Simulation summary

r2SCAN+rVV10 gives Cl3F in Cmc21 an electron mass (along b) of 0.83 m_e, an electron mass (along c) of 1.3 m_e and an electron mass (along a) of 22 m_e.